Relaxed structures from a DFT study of these cases:
- a 2-atom W cluster on hydroxylated monoclinic HfO2(-111), with 2.3 terminal OH and 2.3 bridging OH per nm²
- a single W adatom on hydroxylated monoclinic HfO2(-111), with 2.3 terminal OH and 2.3 bridging OH per nm²
- a 3-atom W cluster on hydroxylated monoclinic HfO2(-111), with 2.3 terminal OH and 2.3 bridging OH per nm²
- a 4-atom W cluster on hydroxylated monoclinic HfO2(-111), with 2.3 terminal OH and 2.3 bridging OH per nm²
- a 5-atom W cluster on hydroxylated monoclinic HfO2(-111), with 2.3 terminal OH and 2.3 bridging OH per nm²
- a 6-atom W cluster on hydroxylated monoclinic HfO2(-111), with 2.3 terminal OH and 2.3 bridging OH per nm²

They can include metastable forms and reference structures, such as a clean host or a free molecule. Learned potentials proposed many of the starting structures, and made any amorphous part.

A slab (H12Hf36O78W2), relaxed in r2SCAN+rVV10 with the first 45 atoms held:
128
Lattice="11.8704 0 0 -4.9449 11.0328 0 0 0 29.8" pbc="T T F"
H 5.752 0.768 2.002
H 0.146 4.445 2.002
H 6.412 8.123 2.002
O 6.536 0.736 2.554
O 0.931 4.414 2.554
O 7.197 8.091 2.554
H 7.313 2.318 2.788
H 1.708 5.995 2.788
H -3.897 9.673 2.788
O 7.826 3.063 3.194
O 2.221 6.74 3.194
O -3.384 10.418 3.194
O 10.59 0.437 3.717
O 4.985 4.115 3.717
O -0.62 7.792 3.717
O 4.18 0.523 3.891
O -1.425 4.201 3.891
O 4.84 7.878 3.891
O 1.743 1.993 4.308
Hf 9.5 2.306 4.263
O 8.008 5.67 4.308
Hf 3.895 5.984 4.263
O 2.403 9.348 4.308
Hf -1.71 9.662 4.263
Hf 6.26 0.164 4.484
O 8.253 0.694 4.527
Hf 3.756 2.563 4.467
Hf 0.655 3.842 4.484
O 2.648 4.372 4.527
Hf -1.849 6.241 4.467
Hf 6.92 7.519 4.484
O -2.957 8.05 4.527
Hf 4.416 9.918 4.467
Hf 0.508 0.409 4.787
Hf 6.773 4.087 4.787
Hf 1.168 7.764 4.787
O 5.818 2.115 5.187
O 0.212 5.793 5.187
O 6.478 9.47 5.187
O -0.556 2.245 5.378
O 5.71 5.923 5.378
O 0.105 9.6 5.378
O 8.502 3.201 5.728
O 2.897 6.879 5.728
O -2.708 10.556 5.728
O 3.7 2.775 6.433
O -1.887 6.464 6.426
O 4.352 10.129 6.438
O 6.618 0.152 6.8
O 1.016 3.82 6.791
O 7.261 7.524 6.771
O 0.204 0.299 6.941
O 6.447 3.965 6.94
O 0.875 7.657 6.942
Hf 5.499 1.98 7.304
Hf -0.112 5.65 7.295
Hf 6.141 9.34 7.292
Hf 6.001 5.959 7.549
Hf 0.395 9.638 7.543
O 4.222 0.408 7.603
Hf -0.27 2.276 7.558
O -1.371 4.088 7.606
O 4.876 7.767 7.628
O 9.628 1.679 7.671
Hf 8.508 3.481 7.74
O 4.025 5.354 7.72
O -1.579 9.039 7.668
Hf 2.905 7.169 7.755
Hf -2.699 10.847 7.754
Hf -2.851 7.49 7.948
Hf 8.351 0.141 8.017
Hf 2.758 3.781 7.988
O 8.056 5.484 8.22
O 1.765 1.786 8.363
O 2.432 9.148 8.374
O 7.24 1.974 8.524
O 1.626 5.623 8.517
O -3.979 9.301 8.502
O -1.05 6.69 8.84
O 4.507 2.932 8.857
O 5.199 10.355 8.855
O -0.294 2.494 9.602
O 6.075 6.282 9.58
O 0.367 9.906 9.578
O 8.868 3.595 9.902
O -2.411 10.85 9.924
O 3.186 7.18 9.952
O 8.011 0.024 10.107
O 2.405 3.642 10.104
O -3.157 7.328 10.062
Hf 7.854 5.399 10.381
Hf 1.445 1.638 10.508
Hf 2.13 9.072 10.514
Hf 4.424 3.146 10.826
O 6.422 3.809 10.813
O -0.043 5.071 10.776
Hf 1.964 5.581 10.811
Hf -1.052 6.959 10.796
O 6.262 8.714 10.756
Hf -3.633 9.259 10.834
Hf 5.141 10.57 10.81
O 5.615 1.397 10.861
O 0.243 0.059 11.027
Hf 7.616 1.983 10.981
Hf 4.972 7.189 11.022
O 0.916 7.453 10.995
Hf -1.266 3.42 11.101
Hf -0.597 10.817 11.06
O 9.704 1.518 11.363
O 4.107 5.201 11.414
O -1.561 8.919 11.439
O 3.912 9.047 11.549
O 3.224 1.606 11.587
O -2.297 5.516 11.738
O 0.437 2.681 12.118
O 1.052 10.014 12.102
H 0.957 3.421 12.523
H 1.608 10.743 12.526
W 6.402 4.958 12.601
O 1.722 5.011 12.741
O 7.37 1.047 12.769
O 7.9 8.669 12.756
O 5.739 6.848 13.008
W 8.529 4.647 13.213
H 6.467 7.503 13.166
H 2.502 5 13.301
H -3.205 8.608 13.334
H 8.092 1.101 13.399

A slab (H12Hf36O78W2, net moment 2 μB), relaxed in r2SCAN+rVV10 with the first 45 atoms held:
128
Lattice="11.8704 0 0 -4.9449 11.0328 0 0 0 29.8" pbc="T T F"
H 5.752 0.768 2.002
H 0.146 4.445 2.002
H 6.412 8.123 2.002
O 6.536 0.736 2.554
O 0.931 4.414 2.554
O 7.197 8.091 2.554
H 7.313 2.318 2.788
H 1.708 5.995 2.788
H -3.897 9.673 2.788
O 7.826 3.063 3.194
O 2.221 6.74 3.194
O -3.384 10.418 3.194
O 10.59 0.437 3.717
O 4.985 4.115 3.717
O -0.62 7.792 3.717
O 4.18 0.523 3.891
O -1.425 4.201 3.891
O 4.84 7.878 3.891
O 1.743 1.993 4.308
Hf 9.5 2.306 4.263
O 8.008 5.67 4.308
Hf 3.895 5.984 4.263
O 2.403 9.348 4.308
Hf -1.71 9.662 4.263
Hf 6.26 0.164 4.484
O 8.253 0.694 4.527
Hf 3.756 2.563 4.467
Hf 0.655 3.842 4.484
O 2.648 4.372 4.527
Hf -1.849 6.241 4.467
Hf 6.92 7.519 4.484
O -2.957 8.05 4.527
Hf 4.416 9.918 4.467
Hf 0.508 0.409 4.787
Hf 6.773 4.087 4.787
Hf 1.168 7.764 4.787
O 5.818 2.115 5.187
O 0.212 5.793 5.187
O 6.478 9.47 5.187
O -0.556 2.245 5.378
O 5.71 5.923 5.378
O 0.105 9.6 5.378
O 8.502 3.201 5.728
O 2.897 6.879 5.728
O -2.708 10.556 5.728
O 3.699 2.785 6.438
O -1.913 6.452 6.437
O 4.382 10.131 6.425
O 6.61 0.161 6.781
O 1.014 3.844 6.802
O 7.289 7.503 6.814
O 0.214 0.3 6.947
O 6.46 3.975 6.935
O 0.862 7.65 6.957
Hf 5.486 1.983 7.295
Hf -0.136 5.674 7.327
Hf 6.164 9.322 7.285
Hf -0.26 2.292 7.544
O 4.217 0.417 7.58
O -1.39 4.079 7.584
Hf 6 5.958 7.55
O 4.888 7.763 7.596
Hf 0.383 9.643 7.581
O 9.637 1.679 7.682
Hf 8.51 3.492 7.746
O 4.016 5.354 7.676
Hf 2.908 7.161 7.733
O -1.583 9.038 7.717
Hf -2.683 10.865 7.749
Hf 8.37 0.133 7.943
Hf 2.752 3.797 8.002
Hf -2.806 7.435 8.044
O 1.772 1.819 8.342
O 2.479 9.162 8.273
O 8.008 5.45 8.356
O 7.222 1.954 8.505
O -3.967 9.312 8.532
O 1.629 5.636 8.558
O 5.215 10.323 8.838
O 4.53 2.979 8.873
O -1.107 6.583 8.878
O -0.255 2.597 9.582
O 5.946 6.198 9.601
O 0.459 9.981 9.587
O 8.803 3.489 9.896
O 3.244 7.212 9.897
O -2.408 10.965 9.92
O 8.071 0.015 10.036
O 2.415 3.683 10.128
O 8.587 7.266 10.143
Hf 2.215 9.097 10.37
Hf 1.5 1.698 10.494
Hf 7.734 5.324 10.496
Hf -3.648 9.327 10.674
Hf 7.567 1.928 10.791
Hf 4.488 3.193 10.841
Hf 2.002 5.669 10.789
O 0.89 7.54 10.806
O 6.278 8.741 10.842
Hf 5.158 10.587 10.789
O 0.222 0.115 10.927
O 5.597 1.411 10.855
O -1.587 8.908 10.934
O 6.495 3.764 11.018
O 0.061 5.046 10.988
Hf -1.168 6.818 10.999
Hf -1.274 3.443 11.063
Hf 5.001 7.144 11.062
Hf -0.621 10.786 11.176
O 9.663 1.569 11.423
O 3.976 5.249 11.48
O 3.96 9.037 11.534
O 3.241 1.692 11.615
O 9.473 5.192 11.597
O 6.654 6.321 12.142
O 1.349 10.114 12.059
O 0.374 2.579 12.156
H 1.829 10.927 12.505
H 7.215 6.935 12.634
O 7.375 1.231 12.735
H 0.871 3.141 12.759
O -3.565 9.24 12.806
O 1.698 6.254 12.851
W 0.832 8.263 12.91
W -1.425 8.655 13.045
H 8.201 1.179 13.223
H -4.043 9.906 13.311
H 2.331 6.044 13.543

A slab (H12Hf36O78W2, net moment 2 μB), relaxed in PBEsol with the first 45 atoms held:
128
Lattice="11.8704 0 0 -4.9449 11.0328 0 0 0 29.8" pbc="T T F"
H 5.752 0.768 2.002
H 0.146 4.445 2.002
H 6.412 8.123 2.002
O 6.536 0.736 2.554
O 0.931 4.414 2.554
O 7.197 8.091 2.554
H 7.313 2.318 2.788
H 1.708 5.995 2.788
H -3.897 9.673 2.788
O 7.826 3.063 3.194
O 2.221 6.74 3.194
O -3.384 10.418 3.194
O 10.59 0.437 3.717
O 4.985 4.115 3.717
O -0.62 7.792 3.717
O 4.18 0.523 3.891
O -1.425 4.201 3.891
O 4.84 7.878 3.891
O 1.743 1.993 4.308
Hf 9.5 2.306 4.263
O 8.008 5.67 4.308
Hf 3.895 5.984 4.263
O 2.403 9.348 4.308
Hf -1.71 9.662 4.263
Hf 6.26 0.164 4.484
O 8.253 0.694 4.527
Hf 3.756 2.563 4.467
Hf 0.655 3.842 4.484
O 2.648 4.372 4.527
Hf -1.849 6.241 4.467
Hf 6.92 7.519 4.484
O -2.957 8.05 4.527
Hf 4.416 9.918 4.467
Hf 0.508 0.409 4.787
Hf 6.773 4.087 4.787
Hf 1.168 7.764 4.787
O 5.818 2.115 5.187
O 0.212 5.793 5.187
O 6.478 9.47 5.187
O -0.556 2.245 5.378
O 5.71 5.923 5.378
O 0.105 9.6 5.378
O 8.502 3.201 5.728
O 2.897 6.879 5.728
O -2.708 10.556 5.728
O 3.698 2.79 6.44
O -1.916 6.447 6.433
O 4.383 10.129 6.423
O 6.609 0.176 6.782
O 1.011 3.842 6.807
O 7.287 7.505 6.813
O 0.217 0.299 6.945
O 6.461 3.969 6.933
O 0.861 7.647 6.954
Hf 5.474 1.982 7.287
Hf -0.135 5.668 7.314
Hf 6.165 9.314 7.279
Hf -0.262 2.289 7.548
Hf 5.996 5.959 7.548
O 4.21 0.417 7.565
O -1.392 4.073 7.583
O 4.883 7.763 7.597
Hf 0.387 9.646 7.578
O 9.625 1.682 7.681
Hf 8.508 3.497 7.739
O 4.011 5.354 7.683
Hf 2.896 7.166 7.742
O -1.58 9.039 7.715
Hf -2.687 10.863 7.754
Hf 8.368 0.123 7.941
Hf 2.748 3.8 8.013
Hf -2.806 7.44 8.044
O 2.475 9.169 8.266
O 1.762 1.821 8.352
O 7.997 5.449 8.352
O 7.212 1.955 8.531
O -3.965 9.309 8.533
O 1.625 5.631 8.56
O 5.223 10.339 8.822
O 4.525 2.965 8.881
O -1.114 6.569 8.86
O -0.282 2.556 9.595
O 5.929 6.181 9.595
O 0.46 10.009 9.571
O 8.798 3.494 9.884
O 3.231 7.216 9.907
O -2.42 10.967 9.917
O 8.078 0.018 10.036
O 2.407 3.681 10.135
O 8.576 7.253 10.127
Hf 2.192 9.116 10.397
Hf 1.501 1.683 10.508
Hf 7.722 5.335 10.494
Hf 7.558 1.949 10.71
Hf -3.637 9.328 10.675
Hf 4.473 3.194 10.848
Hf 2 5.674 10.789
O 0.854 7.527 10.769
O 6.265 8.742 10.764
O -1.585 8.878 10.844
Hf 5.164 10.573 10.772
O 5.607 1.428 10.916
O 0.228 0.094 11.006
O 6.495 3.766 11.034
O 0.058 5.027 10.991
Hf -1.181 6.796 10.959
Hf -1.28 3.436 11.072
Hf 4.998 7.154 11.051
Hf -0.598 10.751 11.202
O 9.602 1.578 11.464
O 3.959 5.252 11.491
O 3.978 9.054 11.537
O 3.24 1.698 11.617
O 9.468 5.182 11.59
O 1.304 10.09 12.048
O 6.662 6.368 12.124
O 0.353 2.571 12.165
H 7.225 7.071 12.528
H 6.91 0.252 12.652
H 0.854 3.167 12.746
O 7.389 1.175 12.782
O 1.652 6.295 12.846
W 0.786 8.286 12.8
O -3.687 8.864 12.794
W -1.5 8.653 12.962
H 8.305 1.012 13.08
H -4.181 9.501 13.342
H 2.315 6.135 13.538

A slab (H12Hf36O78W2, net moment 2 μB), relaxed in rev-vdW-DF2 with the first 45 atoms held:
128
Lattice="11.8704 0 0 -4.9449 11.0328 0 0 0 29.8" pbc="T T F"
H 5.752 0.768 2.002
H 0.146 4.445 2.002
H 6.412 8.123 2.002
O 6.536 0.736 2.554
O 0.931 4.414 2.554
O 7.197 8.091 2.554
H 7.313 2.318 2.788
H 1.708 5.995 2.788
H -3.897 9.673 2.788
O 7.826 3.063 3.194
O 2.221 6.74 3.194
O -3.384 10.418 3.194
O 10.59 0.437 3.717
O 4.985 4.115 3.717
O -0.62 7.792 3.717
O 4.18 0.523 3.891
O -1.425 4.201 3.891
O 4.84 7.878 3.891
O 1.743 1.993 4.308
Hf 9.5 2.306 4.263
O 8.008 5.67 4.308
Hf 3.895 5.984 4.263
O 2.403 9.348 4.308
Hf -1.71 9.662 4.263
Hf 6.26 0.164 4.484
O 8.253 0.694 4.527
Hf 3.756 2.563 4.467
Hf 0.655 3.842 4.484
O 2.648 4.372 4.527
Hf -1.849 6.241 4.467
Hf 6.92 7.519 4.484
O -2.957 8.05 4.527
Hf 4.416 9.918 4.467
Hf 0.508 0.409 4.787
Hf 6.773 4.087 4.787
Hf 1.168 7.764 4.787
O 5.818 2.115 5.187
O 0.212 5.793 5.187
O 6.478 9.47 5.187
O -0.556 2.245 5.378
O 5.71 5.923 5.378
O 0.105 9.6 5.378
O 8.502 3.201 5.728
O 2.897 6.879 5.728
O -2.708 10.556 5.728
O 4.376 10.126 6.439
O 3.693 2.782 6.453
O -1.919 6.448 6.451
O 6.612 0.165 6.797
O 1.016 3.842 6.819
O 7.29 7.503 6.83
O 0.214 0.295 6.963
O 6.459 3.97 6.951
O 0.86 7.646 6.974
Hf 5.483 1.983 7.31
Hf -0.137 5.671 7.341
Hf 6.162 9.321 7.302
O 4.213 0.415 7.605
Hf -0.261 2.288 7.572
O -1.394 4.074 7.61
Hf 5.998 5.955 7.576
O 4.883 7.762 7.626
Hf 0.387 9.641 7.61
O 9.632 1.675 7.694
O 4.011 5.348 7.691
O -1.584 9.031 7.736
Hf 8.503 3.486 7.764
Hf 2.898 7.157 7.756
Hf -2.689 10.857 7.769
Hf 8.366 0.124 7.976
Hf 2.75 3.789 8.035
Hf -2.809 7.426 8.074
O 2.475 9.16 8.307
O 1.767 1.812 8.38
O 8.004 5.445 8.389
O 7.214 1.949 8.55
O 1.623 5.626 8.596
O -3.97 9.304 8.569
O 4.534 2.974 8.913
O -1.106 6.572 8.91
O 5.223 10.333 8.87
O -0.274 2.566 9.63
O 5.929 6.168 9.641
O 0.447 9.976 9.629
O 8.801 3.483 9.933
O 3.238 7.205 9.939
O -2.411 10.957 9.96
O 8.069 0.008 10.083
O 2.41 3.671 10.176
O 8.585 7.249 10.187
Hf 2.2 9.095 10.432
Hf 7.726 5.316 10.547
Hf 1.496 1.683 10.55
Hf -3.651 9.315 10.725
Hf 7.565 1.924 10.835
Hf 1.998 5.659 10.84
O 0.866 7.522 10.849
O 6.263 8.726 10.83
Hf 5.153 10.572 10.836
O 5.594 1.402 10.908
Hf 4.481 3.184 10.894
O 0.225 0.095 11.03
O 0.054 5.027 11.033
Hf -1.179 6.797 11.036
O -1.591 8.888 10.984
Hf -1.281 3.427 11.129
O 6.492 3.756 11.098
Hf 4.995 7.134 11.118
Hf -0.623 10.774 11.245
O 9.642 1.56 11.504
O 3.963 5.239 11.555
O 3.963 9.032 11.609
O 3.237 1.682 11.686
O 9.463 5.176 11.67
O 1.34 10.12 12.131
O 0.371 2.57 12.23
O 6.661 6.338 12.203
H 1.844 10.998 12.586
H 7.224 6.999 12.658
O 7.348 1.185 12.806
H 0.873 3.151 12.826
O 1.665 6.231 12.925
W 0.842 8.255 12.934
O -3.637 9.017 12.858
W -1.423 8.632 13.112
H 8.183 1.113 13.296
H -4.146 9.639 13.408
H 2.343 6.056 13.599

A slab (H12Hf36O78W3), relaxed in r2SCAN+rVV10 with the first 45 atoms held:
129
Lattice="11.8704 0 0 -4.9449 11.0328 0 0 0 29.8" pbc="T T F"
H 5.752 0.768 2.002
H 0.146 4.445 2.002
H 6.412 8.123 2.002
O 6.536 0.736 2.554
O 0.931 4.414 2.554
O 7.197 8.091 2.554
H 7.313 2.318 2.788
H 1.708 5.995 2.788
H -3.897 9.673 2.788
O 7.826 3.063 3.194
O 2.221 6.74 3.194
O -3.384 10.418 3.194
O 10.59 0.437 3.717
O 4.985 4.115 3.717
O -0.62 7.792 3.717
O 4.18 0.523 3.891
O -1.425 4.201 3.891
O 4.84 7.878 3.891
O 1.743 1.993 4.308
Hf 9.5 2.306 4.263
O 8.008 5.67 4.308
Hf 3.895 5.984 4.263
O 2.403 9.348 4.308
Hf -1.71 9.662 4.263
Hf 6.26 0.164 4.484
O 8.253 0.694 4.527
Hf 3.756 2.563 4.467
Hf 0.655 3.842 4.484
O 2.648 4.372 4.527
Hf -1.849 6.241 4.467
Hf 6.92 7.519 4.484
O -2.957 8.05 4.527
Hf 4.416 9.918 4.467
Hf 0.508 0.409 4.787
Hf 6.773 4.087 4.787
Hf 1.168 7.764 4.787
O 5.818 2.115 5.187
O 0.212 5.793 5.187
O 6.478 9.47 5.187
O -0.556 2.245 5.378
O 5.71 5.923 5.378
O 0.105 9.6 5.378
O 8.502 3.201 5.728
O 2.897 6.879 5.728
O -2.708 10.556 5.728
O 3.707 2.767 6.429
O -1.909 6.44 6.434
O 4.359 10.126 6.441
O 6.623 0.155 6.803
O 1.001 3.828 6.795
O 7.272 7.511 6.787
O 6.475 3.975 6.943
O 0.86 7.649 6.935
O 0.2 0.301 6.951
Hf 5.49 1.974 7.285
Hf -0.114 5.657 7.295
Hf 6.146 9.342 7.314
Hf 6.002 5.962 7.544
Hf 0.395 9.631 7.54
O 4.227 0.411 7.612
Hf -0.283 2.28 7.604
O -1.38 4.09 7.617
O 4.881 7.767 7.61
O 9.614 1.684 7.699
Hf 8.527 3.516 7.748
O 4.024 5.356 7.668
Hf 2.907 7.165 7.749
O -1.583 9.034 7.664
Hf -2.701 10.838 7.737
Hf 8.386 0.09 8.012
Hf 2.756 3.804 7.965
Hf -2.852 7.476 7.985
O 1.794 1.8 8.312
O 8.032 5.489 8.344
O 2.423 9.133 8.341
O 7.238 1.961 8.527
O 1.623 5.627 8.511
O -3.976 9.31 8.507
O 4.553 2.993 8.838
O -1.055 6.673 8.853
O 5.205 10.341 8.889
O -0.273 2.504 9.64
O 5.984 6.224 9.575
O 0.37 9.879 9.572
O 8.806 3.581 9.927
O 3.195 7.185 9.91
O -2.415 10.875 9.904
O 2.435 3.663 10.059
O -3.186 7.358 10.075
O 3.017 10.955 10.101
Hf 1.505 1.692 10.417
Hf 7.74 5.382 10.514
Hf 2.126 9.01 10.489
Hf 7.556 1.971 10.657
O 5.6 1.393 10.779
Hf 4.479 3.219 10.794
Hf 1.968 5.6 10.806
Hf -1.109 6.894 10.817
O 6.261 8.74 10.776
Hf -3.618 9.276 10.828
O -0.009 5.077 10.858
Hf 5.112 10.5 10.92
O 6.486 3.779 10.978
Hf 5.001 7.128 11.05
O 0.906 7.441 11.017
Hf -0.611 10.813 11.025
O 0.27 0.132 11.11
O 9.559 1.502 11.158
Hf -1.332 3.502 11.212
O 4.054 5.239 11.404
O -1.546 8.941 11.409
O 3.283 1.652 11.546
O -2.361 5.416 11.559
O 3.889 8.951 11.592
O 0.69 2.723 12.101
O 6.669 6.373 12.109
O 1.059 10.03 12.107
H 1.148 3.546 12.514
H 7.185 7.109 12.532
H 1.627 10.69 12.539
O 1.759 4.934 12.743
O 7.983 8.659 12.734
O 7.453 1.483 12.777
W -0.181 1.219 13.29
H 6.735 1.844 13.308
H 2.563 4.903 13.268
H -3.138 8.644 13.335
W 9.432 1.917 13.38
W 10.9 2.063 15.241

A slab (H12Hf36O78W3), relaxed in r2SCAN+rVV10 with the first 45 atoms held:
129
Lattice="11.8704 0 0 -4.9449 11.0328 0 0 0 29.8" pbc="T T F"
H 5.752 0.768 2.002
H 0.146 4.445 2.002
H 6.412 8.123 2.002
O 6.536 0.736 2.554
O 0.931 4.414 2.554
O 7.197 8.091 2.554
H 7.313 2.318 2.788
H 1.708 5.995 2.788
H -3.897 9.673 2.788
O 7.826 3.063 3.194
O 2.221 6.74 3.194
O -3.384 10.418 3.194
O 10.59 0.437 3.717
O 4.985 4.115 3.717
O -0.62 7.792 3.717
O 4.18 0.523 3.891
O -1.425 4.201 3.891
O 4.84 7.878 3.891
O 1.743 1.993 4.308
Hf 9.5 2.306 4.263
O 8.008 5.67 4.308
Hf 3.895 5.984 4.263
O 2.403 9.348 4.308
Hf -1.71 9.662 4.263
Hf 6.26 0.164 4.484
O 8.253 0.694 4.527
Hf 3.756 2.563 4.467
Hf 0.655 3.842 4.484
O 2.648 4.372 4.527
Hf -1.849 6.241 4.467
Hf 6.92 7.519 4.484
O -2.957 8.05 4.527
Hf 4.416 9.918 4.467
Hf 0.508 0.409 4.787
Hf 6.773 4.087 4.787
Hf 1.168 7.764 4.787
O 5.818 2.115 5.187
O 0.212 5.793 5.187
O 6.478 9.47 5.187
O -0.556 2.245 5.378
O 5.71 5.923 5.378
O 0.105 9.6 5.378
O 8.502 3.201 5.728
O 2.897 6.879 5.728
O -2.708 10.556 5.728
O 3.697 2.774 6.434
O -1.902 6.455 6.434
O 4.367 10.127 6.431
O 6.612 0.158 6.775
O 1.013 3.825 6.795
O 7.277 7.5 6.803
O 0.21 0.302 6.944
O 6.47 3.982 6.948
O 0.853 7.653 6.939
Hf 5.495 1.978 7.28
Hf -0.114 5.658 7.289
Hf 6.155 9.329 7.297
Hf 0.384 9.637 7.524
O 4.214 0.412 7.591
Hf -0.265 2.285 7.551
O -1.381 4.089 7.59
Hf 5.988 5.956 7.615
O 4.895 7.764 7.601
O 9.638 1.688 7.69
O 4.018 5.35 7.687
Hf 2.924 7.173 7.744
O -1.586 9.027 7.699
Hf 8.512 3.505 7.753
Hf -2.702 10.845 7.756
Hf 8.37 0.133 7.962
Hf 2.753 3.797 8.002
Hf -2.857 7.463 7.992
O 2.428 9.164 8.3
O 1.766 1.79 8.366
O 8.034 5.477 8.361
O 7.237 1.959 8.497
O 1.635 5.642 8.492
O -3.987 9.303 8.521
O 4.546 2.972 8.838
O -1.086 6.606 8.869
O 5.211 10.352 8.85
O -0.249 2.627 9.594
O 0.386 9.937 9.552
O 5.943 6.146 9.66
O 8.828 3.516 9.921
O 3.287 7.249 9.889
O -2.402 10.867 9.928
O 8.043 0 10.044
O 2.432 3.678 10.106
O -3.189 7.348 10.094
Hf 2.132 9.061 10.409
Hf 1.487 1.698 10.508
Hf 7.705 5.345 10.506
O 5.617 1.343 10.754
Hf 7.615 1.921 10.802
Hf 4.523 3.118 10.79
Hf 1.984 5.74 10.764
Hf -1.141 6.894 10.823
O 0.854 7.515 10.8
Hf -3.648 9.281 10.813
Hf 5.155 10.607 10.814
O 0.236 0.11 10.947
O 6.195 8.775 10.862
O 6.521 3.723 11.026
O 0.057 5.122 10.965
Hf -0.605 10.786 11.046
Hf -1.244 3.494 11.074
Hf 4.983 7.174 11.285
O 9.678 1.592 11.417
O -1.548 8.917 11.415
O 4.081 5.079 11.478
O 3.271 1.621 11.577
O -2.336 5.323 11.558
O 3.812 9.175 11.65
O 0.426 2.654 12.128
O 6.826 6.381 12.102
O 1.107 10.013 12.114
H 7.324 7.127 12.52
H 1.619 10.801 12.464
O 7.329 1.249 12.71
H 0.949 3.124 12.807
O -3.858 8.729 12.76
W 2.914 7.967 13.234
H 8.108 1.185 13.269
W 3.198 5.502 13.255
H -3.04 8.704 13.265
O 2.229 4.038 14.097
W 4.627 7.154 14.357
H 2.491 3.595 14.909

A slab (H12Hf36O78W3), relaxed in r2SCAN+rVV10 with the first 45 atoms held:
129
Lattice="11.8704 0 0 -4.9449 11.0328 0 0 0 29.8" pbc="T T F"
H 5.752 0.768 2.002
H 0.146 4.445 2.002
H 6.412 8.123 2.002
O 6.536 0.736 2.554
O 0.931 4.414 2.554
O 7.197 8.091 2.554
H 7.313 2.318 2.788
H 1.708 5.995 2.788
H -3.897 9.673 2.788
O 7.826 3.063 3.194
O 2.221 6.74 3.194
O -3.384 10.418 3.194
O 10.59 0.437 3.717
O 4.985 4.115 3.717
O -0.62 7.792 3.717
O 4.18 0.523 3.891
O -1.425 4.201 3.891
O 4.84 7.878 3.891
O 1.743 1.993 4.308
Hf 9.5 2.306 4.263
O 8.008 5.67 4.308
Hf 3.895 5.984 4.263
O 2.403 9.348 4.308
Hf -1.71 9.662 4.263
Hf 6.26 0.164 4.484
O 8.253 0.694 4.527
Hf 3.756 2.563 4.467
Hf 0.655 3.842 4.484
O 2.648 4.372 4.527
Hf -1.849 6.241 4.467
Hf 6.92 7.519 4.484
O -2.957 8.05 4.527
Hf 4.416 9.918 4.467
Hf 0.508 0.409 4.787
Hf 6.773 4.087 4.787
Hf 1.168 7.764 4.787
O 5.818 2.115 5.187
O 0.212 5.793 5.187
O 6.478 9.47 5.187
O -0.556 2.245 5.378
O 5.71 5.923 5.378
O 0.105 9.6 5.378
O 8.502 3.201 5.728
O 2.897 6.879 5.728
O -2.708 10.556 5.728
O 3.708 2.764 6.431
O -1.905 6.449 6.433
O 4.352 10.126 6.433
O 6.627 0.156 6.809
O 1.004 3.829 6.795
O 7.275 7.505 6.79
O 6.477 3.973 6.944
O 0.86 7.654 6.935
O 0.205 0.305 6.954
Hf 5.497 1.972 7.286
Hf -0.116 5.658 7.293
Hf 6.139 9.344 7.311
Hf 5.998 5.959 7.544
Hf 0.392 9.638 7.548
O 4.226 0.414 7.594
Hf -0.275 2.285 7.611
O -1.386 4.095 7.6
O 4.881 7.756 7.593
O 9.623 1.685 7.724
Hf 8.529 3.51 7.749
O 4.02 5.353 7.675
Hf 2.908 7.172 7.741
O -1.584 9.037 7.673
Hf -2.699 10.855 7.742
Hf 8.396 0.084 8.025
Hf 2.757 3.796 7.967
Hf -2.849 7.474 7.977
O 1.789 1.803 8.343
O 8.037 5.486 8.346
O 2.414 9.138 8.353
O 7.239 1.961 8.541
O 1.619 5.634 8.508
O -3.967 9.305 8.509
O 4.558 2.981 8.841
O -1.063 6.673 8.853
O 5.171 10.284 8.853
O -0.245 2.614 9.629
O 5.988 6.215 9.581
O 0.363 9.902 9.588
O 8.802 3.589 9.942
O 3.202 7.178 9.889
O -2.356 10.874 9.895
O 2.452 3.69 10.057
O -3.189 7.359 10.086
O 3.031 10.973 10.135
Hf 1.471 1.692 10.468
Hf 7.748 5.375 10.499
Hf 2.132 9.024 10.493
O 0.24 0.094 10.735
Hf 7.557 1.973 10.677
Hf -3.612 9.317 10.741
O 5.609 1.4 10.812
Hf 4.476 3.225 10.794
O -0.007 5.119 10.835
Hf 1.978 5.626 10.757
Hf -1.113 6.91 10.817
O 6.292 8.698 10.817
Hf 5.148 10.471 10.936
O 6.492 3.782 10.989
O 0.899 7.463 10.99
O 9.627 1.551 11.124
Hf 4.989 7.118 11.053
Hf -0.61 10.83 11.053
Hf -1.285 3.534 11.205
O 4.052 5.248 11.419
O -1.6 8.936 11.45
O 3.283 1.671 11.538
O -2.359 5.412 11.576
O 3.885 8.898 11.576
O 0.69 2.86 12.078
O 6.665 6.332 12.137
O 1.064 10.025 12.123
H 1.202 3.728 12.408
H 7.162 6.991 12.645
H 1.607 10.669 12.603
O 1.76 4.998 12.727
O 7.524 1.587 12.825
O -3.933 9.203 12.862
W 9.657 1.415 13.179
H 2.589 4.93 13.208
H -3.083 9.193 13.32
H 6.93 2.124 13.358
W 6.585 10.79 13.604
W -0.125 2.022 13.844
